* Pt<sub>2</sub>Pd<sub>7</sub> (10-10) surface (space group P-62m), 19.7 Å film: DFT (r2SCAN) average distance from each atom to its closest neighbor 2.662 Å, separation of the film's two opposite outermost atomic planes 17.80 Å, minimum interatomic distance 2.621 Å
* CaZrTi2O7 (space group C2), neutral O interstitial, 33-atom cell: DFT (r2SCAN) computed largest energy gap near the Fermi level 3.842 eV, computed energy gap between occupied and unoccupied states 3.842 eV
* WTiSiC<sub>3</sub> (space group P3m1), N replacing C (N<sub>C</sub>) (next to 1 Ti and 3 W), 1 in 12: DFT (r2SCAN) unit cell dimension a 3.157 Å, lattice parameter c 8.328 Å, average nearest-neighbor distance at the 4-coordinate dopant site 2.013 Å, relative change in mean atomic volume -0.989 %
* B2 ruthenium monoaluminide (space group Pm-3m), Au replacing Al (Au<sub>Al</sub>), 1 in 16: DFT (LDA) DOS within ~0.4 eV of E<sub>F</sub> 0.770 states/eV per atom
* ScCu<sub>3</sub>Ga<sub>2</sub> (space group P6<sub>3</sub>/mmc): SOGGA (remark: doubtful: it includes the strain energy of another functional's geometry) E<sub>form</sub> -0.3 eV/atom
* HfRuFeGa (110) surface (space group F-43m), 4.3 Å film: PBEsol+DMFT largest long-lived d-shell local moment in the paramagnetic state 1.801 Bohr magnetons, maximum equal-time d-shell moment 2.289 Bohr magnetons, quasiparticle mass renormalization 3.161
* Mg2IrSi2 (space group P4/mbm), (100) surface, 12.4 Å film: DFT (PBEsol) work function Φ 4.2 eV
* MgSc4Al5 (space group P4/mmm), (110) surface, 4.5 Å film: HSE12s computed VBM–CBM gap 0.0 eV
* Li<sub>2</sub>MgZrSe<sub>4</sub> (space group P2/m), neutral Zr antisite on the Mg site (Zr<sub>Mg</sub>), 32-atom cell: hybrid DFT (HSE06) computed largest energy gap near the Fermi level 1.267 eV, computed energy gap between occupied and unoccupied states 0.000 eV
* MgBe<sub>2</sub>N<sub>2</sub> (10-11) surface (space group P-3m1), 11.4 Å film: hybrid DFT (HSE06) VBM depth below vacuum 4.6 eV
* Sn<sub>3</sub>PtS<sub>5</sub>Te<sub>3</sub> (space group Cm), neutral S vacancy (V<sub>S</sub>) (site 5 of 5), 24-atom cell: rVV10 DOS within ~0.4 eV of E<sub>F</sub> 0.247 states/eV per atom
* Sr<sub>2</sub>Ir<sub>4</sub>ZnSn<sub>3</sub> (space group P-4m2), neutral Sn vacancy (V<sub>Sn</sub>) (4-fold site), 30-atom cell: DFT (r2SCAN) average outward displacement of the defect's nearest neighbors -0.944 Å, largest displacement of a host atom 0.946 Å
* SnTiHfS6 (space group R3): PET-OMat-S+D3(BJ) (machine-learned potential) (remark: without LO-TO splitting) highest phonon wavenumber at q = 0 (without LO–TO splitting) 340 cm⁻¹
* CaLaCo<sub>4</sub>Ge<sub>4</sub> (space group P4/mmm): DFT (r2SCAN) E<sub>form</sub> -0.5 eV/atom
* ScTi<sub>2</sub>Ir<sub>9</sub> (space group P4/mmm), Ag replacing Ir (Ag<sub>Ir</sub>) (site 1 of 4), 5.56% Ag: WC DOS within ~0.4 eV of E<sub>F</sub> 0.817 states/eV per atom
* Y<sub>2</sub>Co<sub>2</sub>Sn (space group P2/m): hybrid DFT (HSE06) DOS within ~0.4 eV of E<sub>F</sub> 0.397 states/eV per atom, DOS spin polarization near E<sub>F</sub> -5.19 %, maximum atom-resolved spin moment 1.717 Bohr magnetons